Simulation summary

DFT-r2SCAN gives Ti8WGa2 in C2/m an electrons per atom (filled shells, Ti 3d) of 2.9, a band centre from the Fermi level (filled shells, Ti 3d) of -1.22 eV, an electrons per atom (filled shells, W 5d) of 5.2, a band centre from the Fermi level (filled shells, W 5d) of -1.65 eV, an electrons per atom (filled shells, Ga 4s) of 1.2 and a band centre from the Fermi level (filled shells, Ga 4s) of -6.69 eV.